Calculated properties

| Formula | Case | Method | Remark | Result |
|---|---|---|---|---|
| the gas-phase reaction GeH3(NHMe) → GeH3 + NHMe | - | ωB97M(2)//PBE0-D3(BJ) | not checked against measurements | bond dissociation enthalpy at 298 K 326.9 kJ mol⁻¹ |
| gas-phase reaction AlEt → Al + Et | - | PBE0-D3(BJ) | not checked against measurements | bond dissociation enthalpy at 298 K 260.4 kJ mol⁻¹; entropy change of the reaction at 298 K and 1 bar 131 J/(mol K) |
| gas-phase reaction Ag(iPr-amd) → Ag + iPr-amd | iPr-amd: N,N'-diisopropylacetamidinato | ωB97M(2)//PBE0-D3(BJ) | not checked against measurements | bond dissociation enthalpy at 298 K 208.5 kJ mol⁻¹ |
| gas-phase reaction Mg(hfac)2 → Mg(hfac) + hfac | hfac: hexafluoroacetylacetonato | r2SCAN-D4//PBE0-D3(BJ) | not checked against measurements | bond dissociation enthalpy at 298 K 541.1 kJ mol⁻¹ |
| the gas-phase reaction RuCp(dmpd) → Ru(dmpd) + Cp | dmpd: 2,4-dimethylpentadienyl | r2SCAN-D4//PBE0-D3(BJ) | not checked against measurements | bond dissociation enthalpy at 298 K 507.6 kJ mol⁻¹ |
| the gas-phase reaction PtBr2 → PtBr + Br | - | ωB97M-V//PBE0-D3(BJ) | not checked against measurements; spin-orbit coupling is treated only roughly; the program warned about an electronic state | bond dissociation enthalpy at 298 K 264.6 kJ mol⁻¹; reaction free energy at 298 K and 1 bar 223 kJ mol⁻¹; reaction free energy at 500 K and 1 bar 194 kJ mol⁻¹; reaction free energy at 700 K and 1 bar 164 kJ mol⁻¹ |
| gas-phase reaction CHI3 → CI3 + H | - | CCSD(T)//PBE0-D3(BJ) | - | bond dissociation enthalpy at 298 K 383.0 kJ mol⁻¹ |
| gas-phase reaction SiF4(SMe2) → SiF4 + Me2S | - | ωB97M(2)//PBE0-D3(BJ) | not checked against measurements; a ligand is only loosely held | bond dissociation enthalpy at 298 K 12.1 kJ mol⁻¹ |
| gas-phase reaction Ag(NMe2) → Ag + NMe2 | - | CCSD(T)//PBE0-D3(BJ) | not checked against measurements | bond dissociation enthalpy at 298 K 125.2 kJ mol⁻¹ |
| gas-phase reaction WCl5(OSiMe3) → WCl5 + OSiMe3 | - | ωB97M(2)//PBE0-D3(BJ) | not checked against measurements; spin-orbit coupling is treated only roughly | bond dissociation enthalpy at 298 K 348.0 kJ mol⁻¹ |
| the gas-phase reaction InMe2(Me-amd) → InMe2 + Me-amd | Me-amd: N,N'-dimethylacetamidinato | ωB97M-V//PBE0-D3(BJ) | not checked against measurements | bond dissociation enthalpy at 298 K 353.9 kJ mol⁻¹; reaction free energy at 298 K and 1 bar 297 kJ mol⁻¹; reaction free energy at 500 K and 1 bar 257 kJ mol⁻¹; reaction free energy at 700 K and 1 bar 216 kJ mol⁻¹ |
| gas-phase reaction MoCpMe(CO)3 → MoMe(CO)3 + Cp | - | ωB97M-V//PBE0-D3(BJ) | not checked against measurements | bond dissociation enthalpy at 298 K 418.6 kJ mol⁻¹; reaction free energy at 298 K and 1 bar 352 kJ mol⁻¹; reaction free energy at 500 K and 1 bar 306 kJ mol⁻¹; reaction free energy at 700 K and 1 bar 262 kJ mol⁻¹ |
| gas-phase reaction GaHEt2 → GaHEt + Et | - | ωB97M-V//PBE0-D3(BJ) | not checked against measurements | bond dissociation enthalpy at 298 K 293.2 kJ mol⁻¹; reaction free energy at 298 K and 1 bar 238 kJ mol⁻¹; reaction free energy at 500 K and 1 bar 198 kJ mol⁻¹; reaction free energy at 700 K and 1 bar 158 kJ mol⁻¹ |
| gas-phase reaction BiEtCl2 → BiCl2 + Et | - | ωB97M(2)//PBE0-D3(BJ) | not checked against measurements | bond dissociation enthalpy at 298 K 207.0 kJ mol⁻¹ |
| gas-phase reaction MgBr → Mg + Br | - | ωB97M(2)//PBE0-D3(BJ) | not checked against measurements | bond dissociation enthalpy at 298 K 255.4 kJ mol⁻¹ |
| gas-phase reaction Ru(acac)2 → Ru(acac) + acac | acac: acetylacetonato | r2SCAN-D4//PBE0-D3(BJ) | not checked against measurements; a ground state's spin is unsure | bond dissociation enthalpy at 298 K 461.9 kJ mol⁻¹ |
| gas-phase reaction Rh(MeCp)(CO)2 → Rh(MeCp)(CO) + CO | - | ωB97M-V//PBE0-D3(BJ) | not checked against measurements; a ground state's spin is unsure | bond dissociation enthalpy at 298 K 207.0 kJ mol⁻¹; reaction free energy at 298 K and 1 bar 161 kJ mol⁻¹; reaction free energy at 500 K and 1 bar 129 kJ mol⁻¹; reaction free energy at 700 K and 1 bar 97 kJ mol⁻¹ |
| gas-phase reaction TaF4Br → TaF4 + Br | - | r2SCAN-D4//PBE0-D3(BJ) | - | bond dissociation enthalpy at 298 K 354.8 kJ mol⁻¹ |
| gas-phase reaction InMe(NMe2)2 → InMe(NMe2) + NMe2 | - | CCSD(T)//PBE0-D3(BJ) | not checked against measurements | bond dissociation enthalpy at 298 K 248.2 kJ mol⁻¹ |
| gas-phase reaction InCl2(dmp) → InCl2 + dmp | dmp: 3-dimethylaminopropyl | CCSD(T)//PBE0-D3(BJ) | not checked against measurements | bond dissociation enthalpy at 298 K 355.5 kJ mol⁻¹ |
| gas-phase reaction InMe2(StBu) → InMe2 + StBu | - | ωB97M-V//PBE0-D3(BJ) | not checked against measurements | bond dissociation enthalpy at 298 K 313.6 kJ mol⁻¹; reaction free energy at 298 K and 1 bar 260 kJ mol⁻¹; reaction free energy at 500 K and 1 bar 222 kJ mol⁻¹; reaction free energy at 700 K and 1 bar 183 kJ mol⁻¹ |
| the gas-phase reaction In(iPr)Cl2 → InCl2 + iPr | - | ωB97M-V//PBE0-D3(BJ) | not checked against measurements | bond dissociation enthalpy at 298 K 228.9 kJ mol⁻¹; reaction free energy at 298 K and 1 bar 175 kJ mol⁻¹; reaction free energy at 500 K and 1 bar 136 kJ mol⁻¹; reaction free energy at 700 K and 1 bar 98 kJ mol⁻¹ |
| the gas-phase reaction TaCl3(OiPr)2 → TaCl2(OiPr)2 + Cl | - | r2SCAN-D4//PBE0-D3(BJ) | - | bond dissociation enthalpy at 298 K 415.1 kJ mol⁻¹ |
| the gas-phase reaction Ti(NMe2)4(PMe3) → Ti(NMe2)4 + PMe3 | - | ωB97M-V//PBE0-D3(BJ) | not checked against measurements | bond dissociation enthalpy at 298 K 18.5 kJ mol⁻¹; reaction free energy at 298 K and 1 bar -35 kJ mol⁻¹; reaction free energy at 500 K and 1 bar -72 kJ mol⁻¹; reaction free energy at 700 K and 1 bar -107 kJ mol⁻¹ |